Calculated properties

* NaLiMgSiTe4 (Pc): derived from HSE06, and from the study of doping limits (r2SCAN, against HSE06's band edges) energy difference between the n-type and p-type doping limits 0.72 eV
* orthorhombic Pd5Pb3 (Cmcm, orthorhombic): r2SCAN density 12.52 g/cm3, cohesive energy of the solid 3.88 eV atom⁻¹, DOS(EF) 0.499 per eV per atom
* monoclinic AgPd3S4 (P2/m, monoclinic): r2SCAN formation energy with respect to competing phases 26 meV/atom, DOS(EF) 0.28 per eV per atom
* BeGe20Si10N40 (Pm): r2SCAN formation energy with respect to competing phases 40 meV/atom
* orthorhombic HfZr3O6 (Cmm2, orthorhombic): r2SCAN E_form -3.4 eV atom⁻¹
* orthorhombic PdSiO3 (Pmma, orthorhombic): HSE06+D3 theoretical smallest valence-to-conduction band separation at the same k-point 3.50 eV, theoretical fundamental gap including spin–orbit effects 3.13 eV, density 5.12 g/cm3, formation energy with respect to competing phases 154 meV/atom
* LaB2C (R-3m): PBEsol E_form -0.4 eV atom⁻¹
* Sn2(AsO4)(PO4)(OH)2·2H2O (P1): DD-r2SCANH with spin-orbit coupling theoretical energy band gap 7.8 eV
* monoclinic Mg3Se2S (C2, monoclinic): r2SCAN+rVV10 density 2.93 g/cm3, formation energy with respect to competing phases 39 meV/atom, cohesive energy of the solid 3.83 eV atom⁻¹
* Ca3MgHfSi3O12 (Ia-3): PBEsol, at the ground state's structure estimated depth of the Ce³⁺ 5d level below the conduction band edge 0.93 eV
* trigonal Cs2Ge2Si2O9 (P-3, trigonal): r2SCAN ⟨γ⟩_Wulff 0.29 J m-2, area fraction of the dominant facet family in the Wulff shape 76 %, flatness of the crystal's equilibrium form 5.58, elongation of the Wulff polyhedron 1, sphericity Ψ of the equilibrium particle shape 0.58, nanoparticle formation energy (size 5 nm) -2.252 eV atom⁻¹
* monoclinic BaCaPd3PtTl2In2 (Pm, monoclinic), (001)-oriented surface: PBEsol surface energy σ 0.8 J m-2
* orthorhombic Be2In3Al2Si2N9 (Pna2_1, orthorhombic): HSE06 theoretical smallest valence-to-conduction band separation at the same k-point 3.84 eV, theoretical fundamental gap including spin–orbit effects 3.73 eV
* rhombohedral SrIn2P2 (R-3m, rhombohedral): HSE06+D3 net magnetic moment μ 0.0 Bohr magnetons per atom
* monoclinic Bi4GeS7 (P2_1/m, monoclinic): vdW-DF-cx, with faces that a learned potential relaxed and DFT didn't nanoparticle formation energy ΔEf at a size of 5 nm, using slab models relaxed only with a machine-learned interatomic potential -0.299 eV atom⁻¹
* orthorhombic ZrIrSi (Pnma, orthorhombic): r2SCAN cell volume per atom 16 A^3/atom
* Yb4Ir7As6 (Im-3m): r2SCAN incompressibility 161 GPa
* tetragonal MnGaN2 (I-42d, tetragonal), neutral vacancy on the Ga sublattice, under gallium-rich conditions: r2SCAN formation energy 3.2 eV
* monoclinic HgScO2 (C2/m, monoclinic): HSE06 net magnetic moment μ 0.0 Bohr magnetons per atom
* Mg3BSb3 (P63/m), (0001) surface: r2SCAN+rVV10 surface energy σ 0.5 J m-2
* cubic Mg2Pd6Si (Fm-3m, cubic): r2SCAN theoretical energy band gap 0.0 eV
* rhombohedral BaLa2O4 (R3m, rhombohedral): derived from HSE06, and from the study of self-trapping (r2SCAN, with the carrier's self-interaction removed), with any spin-orbit correction theoretical bandgap with any SOC correction, minus the depth of the hole polaron level 2.75 eV
* tetragonal Au3Cd5 (I4/mcm, tetragonal): r2SCAN E_form -0.2 eV atom⁻¹
* brownmillerite barium indate, (010)-oriented surface: r2SCAN surface energy σ 1.0 J m-2
* manganotapiolite (manganese tantalate), (100)-oriented surface: r2SCAN surface energy σ 1.2 J m-2
* hexagonal Y7HfB16 (P6/mmm, hexagonal): r2SCAN incompressibility 176 GPa
* triclinic lithium ditungstate (P-1, triclinic), (011)-oriented surface: r2SCAN surface energy σ 0.4 J m-2
* Sm2TaC2N (P-3m1): r2SCAN G 134 GPa, E 326 GPa
* monoclinic Cs2Sc2Ti3O10 (C2/c, monoclinic): r2SCAN+U+rVV10 net magnetic moment μ 0.0 Bohr magnetons per atom
* tetragonal Ni3Te (I4/mmm, tetragonal): r2SCAN theoretical energy band gap 0.0 eV
* CdZn3O4 (P63mc), (10-10) surface: r2SCAN E_vac − E_VBM 5.5 eV
* rhombohedral GaCr(BO3)2 (R-3, rhombohedral): HSE06 theoretical smallest valence-to-conduction band separation at the same k-point 5.13 eV, density 4.62 g/cm3, formation energy with respect to competing phases 0 meV/atom